Simulation summary

Q: What does r2SCAN+SOC give for Ba2Se3S in P1 (remark: The undoped crystal's own electrons and holes change the coefficient by 10 μV/K or more up to 10¹⁹ per cm³ at 900 K, and the second set's often at heavier doping and lower temperature too. Those values, of which some even have their sign reversed, hang on the gap, and on giving electrons and holes the same relaxation time. r2SCAN usually makes a gap too narrow. HSE06 gives these bands a gap of 1.67 eV)?
A: The undoped conductivity over relaxation time (best conducting, 600 K) is 0.0024 ×10¹⁸ per Ω m s, the undoped conductivity over relaxation time (best conducting, 900 K) is 0.13 ×10¹⁸ per Ω m s, the undoped conductivity over relaxation time (second, 600 K) is 0.00014 ×10¹⁸ per Ω m s, the undoped conductivity over relaxation time (second, 900 K) is 0.0095 ×10¹⁸ per Ω m s, the undoped conductivity over relaxation time (third, 600 K) is 2.7e-05 ×10¹⁸ per Ω m s and the undoped conductivity over relaxation time (third, 900 K) is 0.0013 ×10¹⁸ per Ω m s.

Q: What does r2SCAN meta-GGA give for Sr3CaPtO6 in R-3c?
A: The isochoric specific heat at 298 K is 0.382 J/(g K).

Task: estimate the r2SCAN meta-GGA result for Sr$_{2}$ZnScO$_{5}$ in Cmc2$_{1}$, #36.
Answer: mean on site force constant (Sr) 121 N/m, mean on site force constant (Zn) 169 N/m, mean on site force constant (Sc) 140 N/m and mean on site force constant (O) 125 N/m

Task: estimate the r2SCAN meta-GGA result for Ga-1212 (Sr$_{2}$YCu$_{2}$GaO$_{7}$).
Answer: spontaneous polarisation 22.9 μC/cm², switching barrier upper bound 42.7 meV/atom, polar well depth upper bound 42.7 meV/atom, ideal switching field upper bound 36.2 MV/cm and non-polar reference's energy above the crystal 42.7 meV/atom